Formula; System; Functional; Remark; log D (base 10, D in cm²/s) at 100 °C with E_F pinned at the CBM and trapping in the -1 charge state; log D (base 10, D in cm²/s) at 200 °C with E_F pinned at the CBM and trapping in the -1 charge state; log D (base 10, D in cm²/s) at 300 °C with E_F pinned at the CBM and trapping in the -1 charge state; log D (base 10, D in cm²/s) at 400 °C with E_F pinned at the CBM and trapping in the -1 charge state
interstitial hydrogen in low-density amorphous InGaZnO4 (5.24 g/cm³); 168-atom supercell, sample 7; HISS + transition-state theory with r2SCAN prefactors; "a learned potential made the glass; the activation energy is too high, to judge by measurements"; -23.5; -18.6; -15.4; -13.1